Calculations on an In atom (bonded to 6 O; 3.94 Å from the defect) at an O vacancy holding one H (charge +1; as H on metal; the missing O was bonded to 3 In and 1 Zn; nearest metals In at 2.1 Å, In at 2.2 Å, In at 2.5 Å, Zn at 2.7 Å and In at 3.6 Å) in amorphous ternary oxide containing indium and zinc in a mole ratio of 2 to 1 with LAK on r²SCAN geometries (remark: such values missed their lab check, which had only other elements; a learned potential made the glass; includes a lasting rearrangement of the glass) yield a C_Q(¹¹⁵In) of 177 MHz.